{"formula": "rhombohedral Lu3Al(TeO6)(BO3)2", "sg": "No. 146", "case": "temperature: 300", "xc": "r2SCAN meta-GGA", "c-axis phonon thermal conductivity κ_ph at T = 300 K (Boltzmann transport equation, r²SCAN meta-GGA) [W/mK]": 6.63}
{"formula": "rhombohedral NdScTe2", "sg": "No. 166", "xc": "r2SCAN meta-GGA", "bulk modulus B_0 [GPa]": 65}
{"formula": "orthorhombic Ca2NiS", "sg": "No. 63", "xc": "r²SCAN, from the Fermi surface", "⟨ħω_p⟩ [eV]": 2.12}
{"formula": "monoclinic ScZr5Be2B10", "sg": "No. 12", "xc": "r2SCAN meta-GGA", "bulk modulus B_0 [GPa]": 211}